PBEsol predicts that palladium monotelluride (PdTe) in Fm-3m, No. 225 (+0.5% biaxial strain in the (001) plane) has a density of states within about 0.2 eV of the Fermi level of 0.615 states/eV per atom, a mean Fermi velocity of 9.460 10⁵ m/s, an energy relative to the unstrained cell of 0.801 meV/atom and a mean in-plane stress, positive in tension of 1.231 GPa.
rev-vdW-DF2 gives RuCoCuAl intermetallic in P4mm, No. 99 a density of states within about 0.2 eV of the Fermi level of 1.215 states/eV per atom, a mean Fermi velocity of 2.559 10⁵ m/s, a spin polarisation near the Fermi level of -35.43 % and a largest spin moment on one atom of 0.970 μB.
r2SCAN predicts that Ni7Co intermetallic in R-3m, No. 166 has a density of states within about 0.2 eV of the Fermi level of 1.031 states/eV per atom, a spin polarisation near the Fermi level of -69.61 % and a largest spin moment on one atom of 2.107 μB.
PBEsol predicts that Co3Al2B2 (cobalt aluminum boride) in Cmmm, No. 65 has a density of states within about 0.2 eV of the Fermi level of 0.651 states/eV per atom, a shear modulus (Hill average) of 98.21 GPa, a Young's modulus (Hill average) of 253.8 GPa, a Poisson's ratio (Hill average) of 0.292, a longitudinal speed of sound in a polycrystal of 7.304 km/s and a transverse speed of sound in a polycrystal of 3.958 km/s.
r2SCAN predicts that Ge2Te in Cmcm, No. 63 has a density of states within about 0.2 eV of the Fermi level of 0.109 states/eV per atom.
HSE06 gives Pd2Co3Pt2Ni intermetallic in I-4m2, No. 119 (on the lattice of Fe2Co3Pt2Ni) a density of states within about 0.2 eV of the Fermi level of 0.345 states/eV per atom, a spin polarisation near the Fermi level of -34.22 % and a largest spin moment on one atom of 2.342 μB.
PBEsol gives Ta2VWC3 (tantalum vanadium tungsten carbide) in Cm, No. 8 a density of states within about 0.2 eV of the Fermi level of 0.338 states/eV per atom.
LDA predicts that V2MoGe6 (vanadium molybdenum germanide) in C222, No. 21 has a density of states within about 0.2 eV of the Fermi level of 0.529 states/eV per atom.
TM predicts that Ge2Si2C in Imm2, No. 44 (-3.6% biaxial strain in the (100) plane, other dimensions held) has a density of states within about 0.2 eV of the Fermi level of 0.070 states/eV per atom.
r2SCAN gives ZrPtGa intermetallic in P-62m, No. 189 (on the lattice of ZrFeGa) a density of states within about 0.2 eV of the Fermi level of 0.272 states/eV per atom.
r2SCAN predicts that HfMnCoRh intermetallic in F-43m, No. 216 (+0.5% uniaxial strain along [001]) has a density of states within about 0.2 eV of the Fermi level of 0.315 states/eV per atom, a mean Fermi velocity of 4.756 10⁵ m/s, a spin polarisation near the Fermi level of 67.34 %, a largest spin moment on one atom of 3.849 μB, an energy relative to the unstrained cell of 0.111 meV/atom and a uniaxial stress, positive in tension of 0.526 GPa.
vdW-DF3-opt2 predicts that CaCu2As2 (calcium copper arsenide) in P4/nmm, No. 129 has a density of states within about 0.2 eV of the Fermi level of 0.275 states/eV per atom.